r²SCAN-D4//ωB97X-D3(BJ) run on gaseous VPhCl3, name: trichloro(phenyl)vanadium (remark: not checked against measurements) finished: first vertical ionization energy = 7.96 eV, AIE = 7.85 eV, vertical electron affinity EA_v = 2.69 eV, adiabatic EA = 3.10 eV, anion VDE = 3.39 eV
r²SCAN+rVV10 run on otherwise H-covered 3C-SiC(001)-2×1, reaction C3H8(g) → CH(CH3)2* + H* (dissociative adsorption) at the two atoms of one dimer (bare Si and bare Si), 1.52 nm² slab cell finished: length of the newly formed C-Si bond in the product = 1.92 Å, length of the newly formed H-Si bond in the product = 1.49 Å
PBEsol ΔSCF on r²SCAN geometries run on m-zirconium(IV) oxide, defect pair of C on the O site and Al on the Zr site, charge +1, on the O site with 3 Zr at 2.05 to 2.16 Å, atom: Al with 4 O at 1.83 to 1.94 Å and 1 C at 1.92 Å, part of the defect (remark: such values missed their lab check, which had only other elements) finished: Al 2p core-level binding energy shift relative to substitutional Al on the Zr site in charge state -1 = -0.89 eV
rev-vdW-DF2 run on Ni(CH2CHCH2)(CH2CCH2)* on SiCl-precovered Ni-terminated δ-Ni2Si(100) (cell axes ordered b < a < c, 8.6 SiCl per nm²), simulation cell of 1.05 nm² in the surface plane (remark: this method missed its lab check on clean surfaces; the surface itself rearranges; the layer rearranges into a lower form than its reference; an adsorbed state may be short-lived; it binds differently on the clean surface) finished: change in adsorbate binding energy from the clean surface (positive = weakened, negative = strengthened) = 3.39 eV